Simulation summary

monoclinic ZrO2 (P21/c), Ge on Zr's site next to Mg on Zr's site, charge -1, spin 1/2, about C1 symmetry, nucleus: Zr with 7 O at 2.09 to 2.21 Å, 3.12 Å from the atom with the most spin by r2SCAN on HSE06 geometries (remark: this charge is never the stable one; the isotropic part lacks core polarization; in a test radical the isotropic part was over 25% off the all-electron value) -> anisotropic component (A∥ − A_iso)/2 of the ⁹¹Zr hyperfine tensor 0.26 MHz
HfZrO₄ (Pc), complex formed by Hf-site Mg and O-site C, polar orthorhombic phase, Hf and Zr in alternate (001) planes, charge +1, spin 1/2, on the O site with 2 Hf and 1 Zr at a mean 2.11 Å, about C1 symmetry, nucleus: Zr with 7 O at 2.10 to 2.30 Å, 2.98 Å from the atom with the most spin by PBEsol on HSE06 geometries (remark: this charge is never the stable one; the isotropic part lacks core polarization) -> anisotropic component (A∥ − A_iso)/2 of the ⁹¹Zr hyperfine tensor -2.26 MHz